Calculated properties

Formula	Symmetry	Method	Result
tetragonal TiNi$_{12}$Sn$_{3}$	P4/mmm, #123	r2SCAN	volume-normalized absorption cross section of a small nanosphere in water (400–700 nm) 16 μm²/μm³; volume-normalized absorption cross section of a small nanosphere in water (700–1350 nm) 2.8 μm²/μm³
monoclinic Ba$_{2}$AuP$_{3}$	P2$_{1}$/c, #14	r2SCAN+rVV10	second-order elastic constant C$_{44}$ 28.7 GPa; second-order elastic constant C$_{55}$ 28.5 GPa; second-order elastic constant C$_{66}$ 33.6 GPa; second-order elastic constant C$_{15}$ -0.7 GPa; second-order elastic constant C$_{25}$ -4.7 GPa; second-order elastic constant C$_{35}$ -1.6 GPa
hexagonal LaCuSn	P6$_{3}$/mmc, #194	r2SCAN	bare plasma frequency ω$_{pl}$ 2.02 eV; root-mean-square Fermi velocity 4.89 ×10⁵ m/s; electrical resistivity times electron MFP 63.8 ×10⁻¹⁶ Ω m²; ħω_p,min 1.29 eV; highest plasma frequency ω$_{p}$ in any direction 2.30 eV; ρλ product along the best axis 50.3 ×10⁻¹⁶ Ω m²
hexagonal Zr$_{4}$BiSbP$_{2}$	P-6m2, #187	r2SCAN	bulk modulus K 117 GPa